* Cr11 Mo5 (Pm, #6), (1 1 0) facet, NM calculation: LDA surface energy γ 3.32 J m⁻²
* Hf1 Sb1 Ti1 (Pnma, #62), (1 0 1) facet: r²SCAN surface energy γ 1.52 J m⁻²
* Ag1 Na2 P1 (Cmcm, #63), (1 1 0) facet: r2SCAN+rVV10 surface energy γ 0.56 J m⁻²
* double perovskite strontium yttrium niobate, (1 1 -1) facet: r2SCAN+rVV10 surface energy γ 1.34 J m⁻²
* S1 Se1 Zn2 (P-4m2, #115), (1 1 0) facet: r²SCAN surface energy γ 0.66 J m⁻²
* Al1 Cd1 Cu1 S3 (Cm, #8), (1 1 -2) facet: r²SCAN surface energy γ 0.57 J m⁻²
* indium bismuthide (F-43m, #216), (2 1 1) facet: r2SCAN+rVV10 surface energy γ 0.51 J m⁻²
* Mg3CdO4 (Pm-3m), (100) surface: r²SCAN surface energy γ 0.75 J m⁻²
* Mg1 S5 Zn4 (I-4, #82), (1 3 2) facet: r²SCAN surface energy γ 0.57 J m⁻²
* Ge2 Mn1 Pd3 (Pmc2_1, #26), (1 1 0) facet: r²SCAN surface energy γ 1.14 J m⁻²
* Al10 O16 Zn1 (R3m, #160), (10-11) facet: r²SCAN (remark: may be polar) surface energy γ 1.75 J m⁻²
* N4 O1 Ti5 (Immm, #71), (0 1 0) facet: r²SCAN surface energy γ 1.39 J m⁻²
* Be1 Hg3 Se4 (I-42m, #121), (0 0 1) facet: r2SCAN+rVV10 surface energy γ 0.34 J m⁻²
* In4AsP3 (Amm2), (111) surface: r²SCAN surface energy γ 0.83 J m⁻²
* LuAP (Pnma, #62), (1 2 1) facet: r²SCAN surface energy γ 1.74 J m⁻²
* Bi2 Pr4 Sn1 (I-42d, #122), (3 0 1) facet: r2SCAN+rVV10 surface energy γ 1.00 J m⁻²
* As1 Cd3 Cl3 (Pnma, #62), (0 0 1) facet: r2SCAN+rVV10 surface energy γ 0.37 J m⁻²
* Ga3 Ta5 (I4/mcm, #140), (1 1 0) facet: r²SCAN surface energy γ 2.53 J m⁻²
* Mg3 Ni2 Tb2 (Cmmm, #65), (1 1 1) facet, NM calculation: r²SCAN surface energy γ 1.00 J m⁻²
* Nd4GeTe3 (I4/mmm), (001) surface: r²SCAN surface energy γ 0.55 J m⁻²
* V3N2 (Pmn21), (111) surface: GGA-PBEsol surface energy γ 2.75 J m⁻²
* tricalcium aluminate (R3c, #161), (02-21) facet: r²SCAN surface energy γ 1.41 J m⁻²
* ReNi (P4/mmm), (001) surface: r²SCAN surface energy γ 3.16 J m⁻²
* F1 O2 Rb5 (Cmcm, #63), (0 2 3) facet: r²SCAN (remark: perhaps lowered by a distortion) surface energy γ 0.21 J m⁻²